Simulation summary

crystal & space group & theory & result \\
\hline
VSbF$_{8}$ & P$\bar{1}$ & r²SCAN+rVV10 & theoretical smallest valence-to-conduction band separation at the same k-point 1.59 eV \\
V$_{6}$InSn intermetallic & P4/mmm & DFT-r2SCAN & bulk modulus K 127 GPa \\